DFT results

Formula  Case  Theory  Remark  Result
clean ruthenium (0001) surface  reaction Ru(EtCp)2 → C14H17Ru* + H* (by C-H scission; Ru(EtCp)2 = bis(ethylcyclopentadienyl)ruthenium) at a full inhibitor layer of C6H6 (bound by C6H6 → C6H6*; 2.5 per nm²), surface cell area 1.57 nm², p = 10 Pa  transition-state theory on rev-vdW-DF2//r²SCAN+rVV10  not checked against measurements; assumes that the H is carried off; includes a rearrangement of the surface; the inhibitors move aside, over an unknown barrier; with estimated vibrations  common logarithm of the net per-site reaction rate in s⁻¹ at 150 °C, competition from other reactions ignored -11.8; common logarithm of the net per-site reaction rate in s⁻¹ at 250 °C, competition from other reactions ignored -9.9; common logarithm of the net per-site reaction rate in s⁻¹ at 350 °C, competition from other reactions ignored -8.5
electron-impact ion-pair formation from gas-phase TeOF giving TeO⁺ and F⁻  -  PBE0-D3(BJ)//ωB97X-D3(BJ)  not checked against measurements  thermochemical threshold at 0 K 9.82 eV
the reaction SiClCH3* → CH3* + SiCl* on Si-terminated tetragonal MoSi2(112)  -  r²SCAN+rVV10//rev-vdW-DF2  the same calculation in rev-vdW-DF2 missed its lab check  energy barrier for the surface reaction from the adsorbed initial state 1.30 eV
HF-mediated Si–N bond cleavage in the Si(NHSiH₃)₃-NH₂ cluster model of SiN_x in water  3 extra explicit H2O, [etchant] = 1 M, associative pathway  ωB97M-V/SMD//B3LYP-D4  this method missed its lab check; ωB97M-V's Si-N barriers are far below those from measured etch rates  gas-phase electronic component of the free-energy barrier at 25 °C 10.4 kJ mol⁻¹; continuum solvation component of the Gibbs free energy barrier at 25 °C 28.5 kJ mol⁻¹; zero-point component ΔE_ZPE of the Gibbs activation energy at 25 °C -11.8 kJ mol⁻¹; finite-temperature enthalpy correction to the Gibbs free energy barrier (without ZPVE) at 25 °C 3.9 kJ mol⁻¹; entropy correction (-TΔS) to the Gibbs activation energy at 25 °C -9.9 kJ mol⁻¹
gas-phase reaction MoCp2 + HOSiH2OSiH2OH → MoH(OSiH2OSiH2OH)Cp2  second reactant: a molecular model of a pair of neighbouring silanols; surface modeled: silica  PW6B95-D3(BJ)//ωB97X-D3(BJ)  not checked against measurements; a proton relay through the neighboring OH wasn't searched, and can be far lower  H(TS) − H(separated reactants) at 298 K on the singlet (S = 0) surface -5.3 kJ mol⁻¹
low-density a-InGaZnO₄ model with ρ = 5.53 g·cm⁻³  O atom (bonded to 2 In and 1 Ga; 3.76 Å from the defect) at interstitial H (charge +1; as a hydroxyl; nearest metals Ga at 2.3 Å, Ga at 2.3 Å, Zn at 2.5 Å, In at 2.9 Å and In at 3.0 Å)  r2SCAN  not checked against measurements; a learned potential made the glass; includes a lasting rearrangement of the glass; without the cell's charged background, about 0.2 eV higher per unit of positive charge; with the core hole its sign may differ  initial-state O 1s core-level binding energy shift relative to the O average in the defect-free film -0.10 eV; O 1s binding energy shift in the initial-state approximation, relative to the same atom without the defect -0.05 eV
bulk tetragonal (P42/nmc) ZrO2  -  r²SCAN on r²SCAN+rVV10 geometries  not checked against measurements  energy above the bulk monoclinic (P21/c) polymorph 79.8 meV per cation
amorphous In-Zn oxide (In:Zn = 1:3)  O atom (bonded to 1 In and 3 Zn; 3.49 Å from the defect) at an O vacancy (charge +2; the missing O was bonded to 1 In and 3 Zn; nearest metals Zn at 2.1 Å, In at 2.2 Å, Zn at 2.3 Å, Zn at 2.4 Å and In at 3.4 Å)  r2SCAN  not checked against measurements; a learned potential made the glass; includes a lasting rearrangement of the glass; without the cell's charged background, about 0.2 eV higher per unit of positive charge; with the core hole its sign may differ  initial-state O 1s core-level binding energy shift relative to the O average in the defect-free film 0.15 eV; O 1s binding energy shift in the initial-state approximation, relative to the same atom without the defect 0.12 eV